r²SCAN predicts that the (001) surface plane of NiPt (space group I41/amd, no. 141) (5.7 Å thick) has a density of states within about 0.2 eV of the Fermi level of 1.100 states/eV per atom, a spin polarisation near the Fermi level of -68.69 % and a largest spin moment on one atom of 1.068 μB.
BLYP predicts that the (11-20) surface plane of Au2Nb (space group P6/mmm, no. 191) (11.6 Å thick) has a density of states within about 0.2 eV of the Fermi level of 0.922 states/eV per atom.
HSE12s predicts that the (100) surface plane of GdGeSc (space group I4/mmm, no. 139) (4.2 Å thick) (remark: doubtful) has a density of states within about 0.2 eV of the Fermi level of 0.494 states/eV per atom and a spin polarisation near the Fermi level of 97.05 %.
LDA predicts that the (100) surface of SnTe5 (space group P2/m) (16.4 Å film) has a density of states within about 0.2 eV of the Fermi level of 0.756 states/eV per atom.
LDA gives the (010) surface of ZrIr6Al5 (space group Cmmm) (12.5 Å film) a density of states within about 0.2 eV of the Fermi level of 0.561 states/eV per atom.
HSEsol predicts that the (110) surface plane of Co3Pt5 (space group P4/mmm, no. 123) (7.6 Å thick) (remark: doubtful: the cells may be in different spin or electronic states, so their differences needn't come from the stated change) has a density of states within about 0.2 eV of the Fermi level of 0.299 states/eV per atom, a spin polarisation near the Fermi level of -10.61 % and a largest spin moment on one atom of 2.540 μB.
LDA predicts that the (001) surface of Mg5Rh4Ga2 (space group P-1) (14.9 Å film) has a density of states within about 0.2 eV of the Fermi level of 0.353 states/eV per atom.
r²SCAN gives the (010) surface plane of As2CoRh (space group P21/m, no. 11) (3.5 Å thick) (remark: doubtful) a density of states within about 0.2 eV of the Fermi level of 0.605 states/eV per atom.
r2SCAN+rVV10 predicts that AsFeMn (space group P-62m, no. 189) has a density of states within about 0.2 eV of the Fermi level of 0.368 states/eV per atom, a spin polarisation near the Fermi level of 39.56 % and a largest spin moment on one atom of 3.503 μB. Experimentally, AsFeMn (P4/nmm) has an ordered moment of 3.6 μB (for Mn, neutron diffraction).
r²SCAN predicts that the (111) surface plane of CHf2Rh6 (space group Fm-3m, no. 225) (13.7 Å thick) has a density of states within about 0.2 eV of the Fermi level of 0.868 states/eV per atom.
r²SCAN predicts that a (111) film of ordered W0.5Mo0.5 (roughly 7 Å in thickness, outermost W sites occupied by Nb) has a density of states within about 0.2 eV of the Fermi level of 0.656 states/eV per atom.
r²SCAN predicts that the (111) surface plane of RhSr2 (space group Fm-3m, no. 225) (8.3 Å thick) has a density of states within about 0.2 eV of the Fermi level of 1.060 states/eV per atom.
r2SCAN+SOC gives the (10-10) surface of ZrRuAl (space group P-62m) (14.7 Å film) a density of states within about 0.2 eV of the Fermi level of 0.624 states/eV per atom.
LDA gives a (001) film of MoNi2 (film thickness ca. 8 Å, {0001} surface in the underlying hexagonal setting, Pt substitution at the outermost Ni positions) a density of states within about 0.2 eV of the Fermi level of 0.782 states/eV per atom.
r2SCAN+D3(BJ) predicts that RuTi4 (space group R-3m, no. 166) has a density of states within about 0.2 eV of the Fermi level of 0.881 states/eV per atom.
HSE06 predicts that the (010) surface plane of AuCs2O4Pd (space group Amm2, no. 38) (10.4 Å thick) has a density of states within about 0.2 eV of the Fermi level of 0.298 states/eV per atom.